cubic BN (F-43m) doped with Cd on 3.12% of the B sites (2.7×10²¹ cm⁻³), regularly spaced neutral dopants, constrained to the pristine r2SCAN cell, no SO coupling
functional: LAK on r2SCAN geometries
remark: not checked against measurements; one dopant per cell can't show mixed charge states
number of free charge carriers in the host bands per impurity atom: 0.00

Si3Ge (P-4m2) with O on 6.25% of the Ge sites (7.5×10²⁰ cm⁻³), ordered alloy, periodic array of neutral dopants, at the undoped r2SCAN lattice, site symmetry mm2, no spin-orbit coupling
functional: HSE06 on r2SCAN geometries
remark: not checked against measurements; one dopant per cell can't show mixed charge states
number of free charge carriers in the host bands per impurity atom: 0.00

InP (F-43m) with Y on 1.56% of the In sites (3.1×10²⁰ cm⁻³), periodic array of neutral dopants, at the undoped r2SCAN+rVV10 lattice, no spin-orbit coupling
functional: LAK on r2SCAN geometries
remark: not checked against measurements
number of free charge carriers in the host bands per impurity atom: 0.00

rutile GeO2 (P42/mnm) with W on 4.17% of the Ge sites (1.5×10²¹ cm⁻³), periodic array of neutral dopants, at the undoped r2SCAN lattice, site symmetry mmm, no spin-orbit coupling
functional: TASK on r2SCAN geometries
remark: not checked against measurements; another form is close in energy, and other methods may prefer it; one dopant per cell can't show mixed charge states
number of free charge carriers in the host bands per impurity atom: 0.00

Cl-doped InAs (F-43m, 6.25% of As sites substituted, 1.1×10²¹ cm⁻³), periodic array of neutral dopants, at the undoped r2SCAN+rVV10 lattice, site symmetry mm2, no spin-orbit coupling
functional: HSE06 on r2SCAN geometries
remark: not checked against measurements; the host is distorted throughout the cell; one dopant per cell can't show mixed charge states
number of free charge carriers in the host bands per impurity atom: 0.00

3C-SiC (F-43m) with Ti on 6.25% of the Si sites (3.0×10²¹ cm⁻³), periodic array of neutral dopants, at the undoped r2SCAN lattice, no spin-orbit coupling
functional: HSE06 on r2SCAN geometries
remark: not checked against measurements
number of free charge carriers in the host bands per impurity atom: 0.00
calculated undoped host band gap: 2.223 eV
calculated lowest unoccupied minus highest occupied band energy in the doped supercell over the k-point set: 2.445 eV

β-Ga2O3 (C2/m) with P on 8.33% of the Ga sites (3.2×10²¹ cm⁻³), periodic array of neutral dopants, site beside 4 O, at the undoped r2SCAN lattice, site symmetry m, no spin-orbit coupling
functional: r2SCAN
remark: not checked against measurements; another form is close in energy, and other methods may prefer it; one dopant per cell can't show mixed charge states
number of free charge carriers in the host bands per impurity atom: 0.00

MoTe$_2$ (2H polytype, P63/mmc) containing 5.4×10²⁰ Se atoms per cm³ on 2.08% of its Te lattice sites, bulk layered compound, periodic impurities in the neutral charge state, lattice vectors from r2SCAN+rVV10 before doping, SOC off
functional: LAK on r2SCAN+rVV10 geometries
remark: not checked against measurements
number of free charge carriers in the host bands per impurity atom: 0.00

HfS$_2$ (P-3m1) with 4.17% of the Hf sites occupied by Nb (6.2×10²⁰ cm⁻³), bulk layered crystal, periodic array of neutral dopants, at the undoped r2SCAN+rVV10 lattice, site symmetry 2/m, no spin-orbit coupling
functional: LAK on r2SCAN+rVV10 geometries
remark: not checked against measurements; another form is close in energy, and other methods may prefer it; one dopant per cell can't show mixed charge states
number of free charge carriers in the host bands per impurity atom: 0.00

F-43m GaAs containing 6.9×10²⁰ cm⁻³ of Tl_Ga defects (3.12% of Ga sites), neutral dopants in a periodic supercell, undoped r2SCAN lattice parameters, without SOC
functional: HSE06 on r2SCAN geometries
remark: not checked against measurements
number of free charge carriers in the host bands per impurity atom: 0.00
calculated undoped host band gap: 1.304 eV
calculated lowest unoccupied minus highest occupied band energy in the doped supercell over the k-point set: 1.262 eV

W_Ga-doped α-Ga$_2$O$_3$ (R-3c) at 3.12% Ga-site occupancy (1.3×10^21 cm^-3), periodic array of neutral dopants, undoped r2SCAN lattice, site symmetry 3, no SOC
functional: LAK on r2SCAN geometries
remark: not checked against measurements; one dopant per cell can't show mixed charge states
number of free charge carriers in the host bands per impurity atom: 0.00